Calculations on Y on Hf's site next to interstitial H in monoclinic HfO2 [P21/c] (charge -1, spin 1/2, about C1 symmetry, nucleus: Hf with 7 O at 2.07 to 2.25 Å, 3.19 Å from the atom with the most spin) with PBEsol on HSE06 geometries (remark: hardly checked against measurements for such a metal; this charge is never the stable one; the orbital term is left out, and may be large; the isotropic part lacks core polarization) yield an isotropic ¹⁷⁷Hf hyperfine coupling a of -10.6 MHz and an axial ¹⁷⁷Hf hyperfine coupling b (A∥ = a + 2b) of 5.52 MHz.